Simulation summary

Task: estimate the DFT (r2SCAN) result for GaCu2Li4Ge in P-4m2, no. 115.
Answer: L* (CIELAB colour) 93, colour parameter a* -11, color parameter b* 45 and chroma C* 46

Q: What does DFT (r2SCAN) give for LaY2Mg3Ir3 in Amm2?
A: The L* (CIELAB colour) is 79, the colour parameter a* is 0.00, the color parameter b* is 0.00 and the chroma C* is 0.00.

Task: estimate the DFT (r2SCAN) result for In3Zr2Sc3 in Immm, no. 71.
Answer: C11 116 GPa, C12 66.3 GPa, C13 64.7 GPa, C22 129 GPa, C23 38.1 GPa and C33 127 GPa

Task: estimate the r2SCAN+rVV10 result for ThPbCs2S4 in P2/m, no. 10.
Answer: E_above_hull 0.0 meV atom⁻¹, atomization energy per atom 4.56 eV per atom, volumetric mass density 5.46 g/cc and formation energy with SOC -1.609 eV per atom

Task: estimate the DFT (r2SCAN) result for Ru3TiZr2 in P4/mmm, no. 123.
Answer: R(450 nm) 54 %, R(550 nm) 55 %, R(633 nm) 55 % and R(650 nm) 55 %

Q: What does DFT (r2SCAN) give for Ba2Au6InAl in C2/m?
A: The L* (CIELAB colour) is 82, the colour parameter a* is 1, the color parameter b* is 4 and the chroma C* is 4.

Q: What does DFT (r2SCAN) give for ZnMgScLa in P4mm, no. 99?
A: The local magnetic moment on La is 0.17 Bohr magnetons and the local magnetic moment on Sc is -0.03 Bohr magnetons.

Task: estimate the DFT (r2SCAN) result for Ga4ZnNi in I4/mcm, no. 140.
Answer: ε″ (interband, 3 eV) 23 and ε″ (interband, 5 eV) 5.7

Q: What does r2SCAN+rVV10 shifted to the HSE06 gap give for GeF2 in Pnma, no. 62?
A: The long-wavelength refractive index is 1.74, the high-frequency relative permittivity is 3.01, the index of refraction at 589 nm is 1.77, the long-wavelength birefringence is 0.078, the Δn(589 nm) is 0.093 and the Abbe no. is 28.

Q: What does DFT (r2SCAN) give for IrRhAs6 in C2/m, no. 12?
A: The electronic density of states at the Fermi level N(EF) is 0.001 per eV per atom.

Task: estimate the DFT (r2SCAN) result for Ru5Zr2GeB2 in P4/mbm, no. 127.
Answer: ε″ (interband, 0.5 eV) 36, ε″ (interband, 0.75 eV) 26, ε″ (interband, 1 eV) 18, ε″ (interband, 1.25 eV) 13, ε″ (interband, 1.5 eV) 15 and ε″ (interband, 2 eV) 20

Task: estimate the r2SCAN+U+rVV10 result for MnCu2K2Cl6 in C2/m, no. 12.
Answer: Vzz at the K nucleus -0.62 ×10²¹ V/m², potassium electric field gradient (EFG) asymmetry parameter 0.26, size of the K NMR quadrupolar coupling CQ 0.900 MHz, highest ν_NQR(K) 0.455 MHz, Vzz at the Cu nucleus 11.7 ×10²¹ V/m² and copper electric field gradient (EFG) asymmetry parameter 0.02